MgCdY6Zn4 (P4/mmm) was studied in LDA (remark: doubtful: it includes the strain energy of another functional's geometry), where its formation energy per atom equals -0.3 eV atom⁻¹.